Simulation summary

vdW-DF-cx gives HfPtSi [F-43m] (-0.75% biaxial strain in the (111) plane) an energy relative to the unstrained structure of 2.077 meV atom⁻¹ and a mean biaxial stress (tension positive) of -2.405 GPa.